Calculated properties

According to DFT-r2SCAN, the point defect Ru<sub>Ge</sub> in diamond-cubic germanium has a d<sub>min</sub>(Ru–Ge), q = 0 of 2.39 Å, a magnitude of the Ru displacement from its lattice site for defect charge 0 of 0.06 Å, a d<sub>min</sub>(Ru–Ge), q = -1 of 2.36 Å and a magnitude of the Ru displacement from its lattice site for defect charge -1 of 0.09 Å.